{"compound": "FrCs3Pt2H4", "space_group": "Amm2", "method": "MS2", "Fr₂PtH₂–Cs₂PtH₂ mixing energy (I4/mmm endmembers as reference) [meV atom⁻¹]": 0.070}